{"compound": "Ti₂NbAl₅", "space_group": "Pmmm", "method": "DFT-PBEsol", "density of states within about 0.2 eV of the Fermi level [states/eV per atom]": 0.429, "shear modulus (Hill average) [GPa]": 82.88, "Young's modulus (Hill average) [GPa]": 203.3, "Poisson's ratio (Hill average)": 0.226, "longitudinal speed of sound in a polycrystal [km/s]": 7.418, "transverse speed of sound in a polycrystal [km/s]": 4.412}
{"compound": "RuO2", "space_group": "P42/mnm", "system": "+1% biaxial strain in the (110) plane", "method": "r²SCAN+SOC", "density of states within about 0.2 eV of the Fermi level [states/eV per atom]": 0.504, "energy relative to the unstrained cell [meV/atom]": 4.380, "mean in-plane stress, positive in tension [GPa]": 6.659}
{"compound": "ZrGaZn₂", "space_group": "I4/mmm", "system": "using the ZrGaAl₂ cell parameters", "method": "r²SCAN-L", "density of states within about 0.2 eV of the Fermi level [states/eV per atom]": 0.749, "mean Fermi velocity [10⁵ m/s]": 4.467}
{"compound": "TaCu2Al3", "space_group": "P4mm", "method": "DFT-r2SCAN", "density of states within about 0.2 eV of the Fermi level [states/eV per atom]": 0.428, "Drude plasma energy (mean over directions) [eV]": 5.773, "Drude plasma energy (in the basal plane) [eV]": 6.132, "Drude plasma energy (along c) [eV]": 4.978, "resistivity times mean free path, ρλ (mean over directions) [10⁻¹⁶ Ω m²]": 10.02, "resistivity times mean free path, ρλ (in the basal plane) [10⁻¹⁶ Ω m²]": 9.041}
{"compound": "BaCdCu", "space_group": "P6̄m2", "method": "vdW-DF2", "density of states within about 0.2 eV of the Fermi level [states/eV per atom]": 0.712, "mean Fermi velocity [10⁵ m/s]": 5.034}
{"compound": "ScCoFeGe₂", "space_group": "I4̄m2", "method": "DFT-HSE06", "density of states within about 0.2 eV of the Fermi level [states/eV per atom]": 0.321, "shear modulus (Hill average) [GPa]": 75.61, "Young's modulus (Hill average) [GPa]": 194.7, "elastic constant C11 [GPa]": 258.1, "elastic constant C12 [GPa]": 98.02, "elastic constant C13 [GPa]": 99.50}
{"compound": "NbReSSe3", "space_group": "P3m1", "method": "DFT-PBEsol", "density of states within about 0.2 eV of the Fermi level [states/eV per atom]": 0.722, "spin polarisation near the Fermi level [%]": 6.08, "largest spin moment on one atom [μB]": 0.215}
{"compound": "Cd₃SnSeTe₃", "space_group": "P4/mmm", "method": "OFR2", "density of states within about 0.2 eV of the Fermi level [states/eV per atom]": 0.217}
{"compound": "VPbO₂", "space_group": "R3̄m", "system": "-1% [112̄0] uniaxial strain", "method": "optB88-vdW", "density of states within about 0.2 eV of the Fermi level [states/eV per atom]": 0.902, "mean Fermi velocity [10⁵ m/s]": 2.238, "spin polarisation near the Fermi level [%]": 90.24, "largest spin moment on one atom [μB]": 1.672}
{"compound": "Sr₂MgLi", "space_group": "P4mm", "method": "DFT-r2SCAN", "density of states within about 0.2 eV of the Fermi level [states/eV per atom]": 0.645, "mean Fermi velocity [10⁵ m/s]": 3.970, "Drude plasma energy (mean over directions) [eV]": 3.399, "Drude plasma energy (in the basal plane) [eV]": 3.541, "resistivity times mean free path, ρλ (mean over directions) [10⁻¹⁶ Ω m²]": 25.03, "resistivity times mean free path, ρλ (in the basal plane) [10⁻¹⁶ Ω m²]": 23.65}
{"compound": "AuCu₂AsTe₄", "space_group": "I4̄2m", "method": "r²SCAN+SOC", "density of states within about 0.2 eV of the Fermi level [states/eV per atom]": 0.268}
{"compound": "CdLa2", "space_group": "Cmcm", "method": "optB86b-vdW", "density of states within about 0.2 eV of the Fermi level [states/eV per atom]": 1.030}
{"compound": "Cu2HgPbS4", "space_group": "I-42m", "system": "+2% biaxial strain in the (001) plane", "method": "WC", "density of states within about 0.2 eV of the Fermi level [states/eV per atom]": 0.293, "energy relative to the unstrained cell [meV/atom]": 2.927, "mean in-plane stress, positive in tension [GPa]": 1.036}
{"compound": "Ga₂Al₃N₃P₂", "space_group": "R3m", "method": "r²SCAN+SOC", "density of states within about 0.2 eV of the Fermi level [states/eV per atom]": 0.052}
{"compound": "Cu₂PbSe₂Te", "space_group": "Imm2", "method": "DFT-HSE06", "density of states within about 0.2 eV of the Fermi level [states/eV per atom]": 0.281}
{"compound": "LaPtGe₃", "space_group": "I4mm", "system": "+1.5% [001] uniaxial strain", "method": "WC", "density of states within about 0.2 eV of the Fermi level [states/eV per atom]": 0.276}
{"compound": "CaAl₂La", "space_group": "Fm3̄m", "method": "DFT-r2SCAN", "density of states within about 0.2 eV of the Fermi level [states/eV per atom]": 0.650, "mean Fermi velocity [10⁵ m/s]": 5.088, "Drude plasma energy (mean over directions) [eV]": 4.375, "resistivity times mean free path, ρλ (mean over directions) [10⁻¹⁶ Ω m²]": 15.22}
{"compound": "RuRhCdSn", "space_group": "F4̄3m", "method": "rev-vdW-DF2", "density of states within about 0.2 eV of the Fermi level [states/eV per atom]": 0.364, "mean Fermi velocity [10⁵ m/s]": 6.407, "shear modulus (Hill average) [GPa]": 73.69, "Young's modulus (Hill average) [GPa]": 193.8, "elastic constant C11 [GPa]": 252.2, "elastic constant C12 [GPa]": 135.7}
{"compound": "TiVSi", "space_group": "P4/nmm", "system": "-1% [100] uniaxial strain", "method": "DFT-PBEsol", "density of states within about 0.2 eV of the Fermi level [states/eV per atom]": 0.519, "energy relative to the unstrained cell [meV/atom]": -0.133, "uniaxial stress, positive in tension [GPa]": 0.329}
{"compound": "TaAl₂", "space_group": "Cmcm", "method": "DFT-PBEsol", "density of states within about 0.2 eV of the Fermi level [states/eV per atom]": 0.335}
{"compound": "TiNi2Al", "space_group": "P4/mmm", "method": "DFT-PBEsol", "density of states within about 0.2 eV of the Fermi level [states/eV per atom]": 0.866, "mean Fermi velocity [10⁵ m/s]": 3.120, "Drude plasma energy (mean over directions) [eV]": 4.747, "Drude plasma energy (in the basal plane) [eV]": 4.624, "Drude plasma energy (along c) [eV]": 4.983, "resistivity times mean free path, ρλ (mean over directions) [10⁻¹⁶ Ω m²]": 8.506}
{"compound": "Cd3IrAu2", "space_group": "P4/mmm", "method": "DFT-r2SCAN", "density of states within about 0.2 eV of the Fermi level [states/eV per atom]": 0.388, "Drude plasma energy (mean over directions) [eV]": 6.141, "Drude plasma energy (in the basal plane) [eV]": 6.023, "Drude plasma energy (along c) [eV]": 6.371, "resistivity times mean free path, ρλ (mean over directions) [10⁻¹⁶ Ω m²]": 11.75, "resistivity times mean free path, ρλ (in the basal plane) [10⁻¹⁶ Ω m²]": 11.64}
{"compound": "Mg3GaO", "space_group": "Pm-3m", "method": "r²SCAN+rVV10", "density of states within about 0.2 eV of the Fermi level [states/eV per atom]": 0.262, "Drude plasma energy (mean over directions) [eV]": 6.019, "resistivity times mean free path, ρλ (mean over directions) [10⁻¹⁶ Ω m²]": 12.63}
{"compound": "Mg₃HgO₄", "space_group": "P4/mmm", "method": "DFT-PBEsol", "density of states within about 0.2 eV of the Fermi level [states/eV per atom]": 0.052, "shear modulus (Hill average) [GPa]": 59.10, "Young's modulus (Hill average) [GPa]": 155.7, "elastic constant C11 [GPa]": 268.1, "elastic constant C12 [GPa]": 95.08, "elastic constant C13 [GPa]": 102.4}